{"compound": "Zr-Ti-Pb-Sn compound Zr2Ti2PbSn", "space_group": "I4mm", "method": "MACE-MPA-0 (machine-learned potential)", "lowest optical phonon frequency at Γ (imaginary shown as negative) [cm^-1]": 71.51}
{"compound": "potassium tin arsenide KSnAs", "space_group": "R3m", "method": "PBEsol", "lowest optical phonon frequency at Γ (imaginary shown as negative) [cm^-1]": 83.51}
{"compound": "lead titanium oxide PbTi2O5", "space_group": "C2", "system": "in the unit cell of BaTi2O5", "method": "HSE06", "lowest optical phonon frequency at Γ (imaginary shown as negative) [cm^-1]": -50.69}
{"compound": "Ca-La-Ag-Ga compound CaLaAgGa", "space_group": "F-43m", "method": "HSEsol", "lowest optical phonon frequency at Γ (imaginary shown as negative) [cm^-1]": 73.08}